LDA predicts that a (001)-oriented film of Al2 Ni1 Sc1 (about 13 Å thick, with Zn for the outermost Al) has a workfunction of 4.34 eV.
r2SCAN gives a (010) slab of Al1 As5 B2 Ga2 (space group Cm, no. 8) (5.6 Å film) a surface energy σ of 0.84 J m-2.
HSE06 gives Re substituting for Y in Y2BiO2 (space group I4/mmm) (1 in 10) (remark: doubtful: it includes the strain energy of another functional's geometry) an energy of substitution of 8.84 eV.
r2SCAN predicts that the (010) surface of Ga2Al2AsSb3 (space group Cm) (10.7 Å film) has a surface energy σ of 0.62 J m-2.